First-principles data

HSE06 (relaxed in HSE06) run on interstitial hydrogen in amorphous indium tin zinc oxide (In:Sn:Zn = 1:1:1), 150-atom sample no. 3, Fermi level at the conduction band minimum, against ½H2 (remark: a learned potential made the glass; the activation energy is too high, to judge by measurements on In-Ga-Zn oxides) finished: formation plus migration energy for long-range diffusion, from the lowest-energy site, charge state +1 = -0.15 eV
r2SCAN run on interstitial H in amorphous In-W-O with an In/W atomic ratio of 5/1, mean over samples, Fermi level at the conduction band minimum, against ½H2 (remark: a learned potential made the glass; the activation energy is too high, to judge by measurements on In-Ga-Zn oxides) finished: formation plus migration energy for long-range diffusion, from the lowest-energy site, charge state +1 = 0.30 eV
DD-PBE0 run on interstitial H in amorphous In-W-O with an In/W atomic ratio of 14/1, 156-atom sample no. 3, Fermi level at the conduction band minimum, against ½H2 (remark: a learned potential made the glass; the activation energy is too high, to judge by measurements on In-Ga-Zn oxides) finished: formation plus migration energy for long-range diffusion, from the lowest-energy site, charge state +1 = 0.07 eV